r2SCAN+rVV10, averaged at 300 K run on diindium pentatelluride(I) finished: average hole effective mass = 0.50 m_e
a calculation of effective masses (r2SCAN on HSE06's structure, without spin-orbit coupling) run on SrCuScSe3 (space group Cmcm) finished: average hole effective mass = 0.63 m_e, electron effective mass for density of states calculations = 0.87 m_e, lightest principal electron mass = 0.43 m_e, electron effective mass in the heaviest direction = 1.46 m_e, interband spacing to the next-higher band at the electron band edge = 0.36 eV, hole density-of-states effective mass = 0.77 m_e